[DD-PBE0 on HSE06 geometries] α-Al2O3 [R-3c], Hf on Al's site next to interstitial O, charge +2, spin 1/2, about C1 symmetry, nucleus: O with 4 Al at 1.89 to 1.95 Å, 2.27 Å from the atom with the most spin: isotropic hyperfine interaction with the oxygen-17 nucleus = -8.55 MHz, anisotropic part b of the ¹⁷O hyperfine interaction (A∥ = a_iso + 2b) = -7.16 MHz, ¹⁷O quadrupole coupling constant = -2.63 MHz, site spin magnetisation (Voronoi-cell integration) = 0.036 electrons
[DFT-HSE06] monoclinic HfO2 [P21/c, #14], fluorine interstitial adjacent to a niobium-for-hafnium substitution, charge -1, spin 1/2, about C1 symmetry, nucleus: O with 1 Nb at 2.04 Å, 2 Hf at 2.09 to 2.15 Å and 1 F at 2.26 Å, 2.04 Å from the atom with the most spin: isotropic hyperfine interaction with the oxygen-17 nucleus = 1.06 MHz, anisotropic part b of the ¹⁷O hyperfine interaction (A∥ = a_iso + 2b) = -4.29 MHz, ¹⁷O quadrupole coupling constant = 3.41 MHz, EFG asymmetry (Vxx − Vyy)/Vzz = 0.73, site spin magnetisation (Voronoi-cell integration) = 0.023 electrons, site-projected net spin of p character (PAW sphere) = 0.008 electrons
[r²SCAN on HSE06 geometries] monoclinic ZrO2 [P21/c], Ca on Zr's site next to Cl on O's site, charge -2, spin 1/2, on the O site with 3 Zr at a mean 2.09 Å, about C1 symmetry, nucleus: O with 4 Zr at 2.16 to 2.29 Å, 3.75 Å from the atom with the most spin (remark: in a test radical the isotropic part was over 25% off the all-electron value): isotropic hyperfine interaction with the oxygen-17 nucleus = -2.72 MHz, anisotropic part b of the ¹⁷O hyperfine interaction (A∥ = a_iso + 2b) = -2.48 MHz